Computed values

tetragonal WMo₈ (#139), under biaxial strain of +3.6% in the (100) plane, other dimensions fixed by DFT (PBEsol) => mean density of states in a window of roughly ±0.2 eV centred on E_F 0.637 states/eV per atom, energy difference ΔE with respect to the unstrained lattice 77.13 meV per atom, mean biaxial stress (tension positive) 20.56 GPa
rhombohedral RbCu₄P₃ (#166) by HSE06 hybrid DFT => mean density of states in a window of roughly ±0.2 eV centred on E_F 0.358 states/eV per atom
tetragonal Cu₄Bi (#87) by DFT (PBEsol) => mean density of states in a window of roughly ±0.2 eV centred on E_F 0.310 states/eV per atom, single-crystal elastic constant C11 138.3 GPa, single-crystal elastic constant C12 74.77 GPa, single-crystal elastic constant C13 108.1 GPa, single-crystal elastic constant C33 118.1 GPa, single-crystal elastic constant C44 32.47 GPa
VTaRh6 (P4/mmm) by PBEsol+SOC => mean density of states in a window of roughly ±0.2 eV centred on E_F 0.536 states/eV per atom
B1 InAs, ε_[110] = -4.5%, uniaxial by HSE06 hybrid DFT => mean density of states in a window of roughly ±0.2 eV centred on E_F 0.441 states/eV per atom, ⟨v_F⟩ 8.850 10⁵ m/s, uniaxial stress σ (positive in tension) -3.669 GPa
orthorhombic W₃Rh₅ (#38) by rVV10 (remark: doubtful: the average over energy may be far from the value at the Fermi level itself, and can even change the other way) => mean density of states in a window of roughly ±0.2 eV centred on E_F 0.883 states/eV per atom
Y2AgC (R-3m) by r2SCAN+SOC => mean density of states in a window of roughly ±0.2 eV centred on E_F 0.869 states/eV per atom, ⟨v_F⟩ 3.071 10⁵ m/s
orthorhombic MnGa (#63) by DFT-LDA => mean density of states in a window of roughly ±0.2 eV centred on E_F 0.517 states/eV per atom, ⟨v_F⟩ 3.740 10⁵ m/s, spin polarization near E_F -11.66 %, maximum local spin moment 2.660 Bohr magnetons
Ni2Zn2Ge (P-3m1) by DFT (PBEsol) (remark: doubtful: the average over energy may be far from the value at the Fermi level itself, and can even change the other way) => mean density of states in a window of roughly ±0.2 eV centred on E_F 0.433 states/eV per atom
FeCo2PdN (P4/mmm), +1.12% shear strain between [110] and [001] by optB86b-vdW => mean density of states in a window of roughly ±0.2 eV centred on E_F 0.947 states/eV per atom, spin polarization near E_F -60.79 %, maximum local spin moment 2.645 Bohr magnetons, energy difference ΔE with respect to the unstrained lattice 0.350 meV per atom, shear component of the stress tensor 0.909 GPa
orthorhombic Au₂SnGeTe₄ (#42) by SCAN+rVV10 => mean density of states in a window of roughly ±0.2 eV centred on E_F 0.171 states/eV per atom
trigonal WZrS₂Se₂ (#156) by r2SCAN meta-GGA => mean density of states in a window of roughly ±0.2 eV centred on E_F 0.279 states/eV per atom
tetragonal HfNb₂Au (#123) by DFT (PBEsol) => mean density of states in a window of roughly ±0.2 eV centred on E_F 0.820 states/eV per atom
cubic ScZrRuFe (#216), -2.25% biaxial strain parallel to (001) by DFT (PBEsol) => mean density of states in a window of roughly ±0.2 eV centred on E_F 0.688 states/eV per atom, ⟨v_F⟩ 4.219 10⁵ m/s, energy difference ΔE with respect to the unstrained lattice 17.43 meV per atom, mean biaxial stress (tension positive) -8.176 GPa
tetragonal LuIn₂Al (#123) by SCAN => mean density of states in a window of roughly ±0.2 eV centred on E_F 0.414 states/eV per atom
tetragonal Sc₃RhNi₂ (#123) by r2SCAN+rVV10 => mean density of states in a window of roughly ±0.2 eV centred on E_F 0.549 states/eV per atom
orthorhombic PdAuAgIn (#47) by HSEsol+SOC => mean density of states in a window of roughly ±0.2 eV centred on E_F 0.316 states/eV per atom, ⟨v_F⟩ 9.435 10⁵ m/s
rhombohedral Ag₂Zn₃ (#166) by MS-B86bl => mean density of states in a window of roughly ±0.2 eV centred on E_F 0.209 states/eV per atom
cubic Gd₃GaC (#221) by PBEsol+U => mean density of states in a window of roughly ±0.2 eV centred on E_F 0.587 states/eV per atom, spin polarization near E_F -26.46 %, maximum local spin moment 6.913 Bohr magnetons
tetragonal Fe₄Ga₃ (#139) by r2SCAN meta-GGA => mean density of states in a window of roughly ±0.2 eV centred on E_F 0.491 states/eV per atom, spin polarization near E_F -38.78 %, maximum local spin moment 2.720 Bohr magnetons
hexagonal HfTiSi (#189) by r2SCAN+SOC => mean density of states in a window of roughly ±0.2 eV centred on E_F 0.479 states/eV per atom
hexagonal MgGa₂ (#191) by HSE06 hybrid DFT => mean density of states in a window of roughly ±0.2 eV centred on E_F 0.253 states/eV per atom, ⟨v_F⟩ 15.40 10⁵ m/s
trigonal Nb₂C (#164) by HISS => mean density of states in a window of roughly ±0.2 eV centred on E_F 0.224 states/eV per atom, ⟨v_F⟩ 4.377 10⁵ m/s
rhombohedral InAsSnS (#160), at the lattice parameters of InSbSnS by r2SCAN meta-GGA => mean density of states in a window of roughly ±0.2 eV centred on E_F 0.181 states/eV per atom, ⟨v_F⟩ 4.890 10⁵ m/s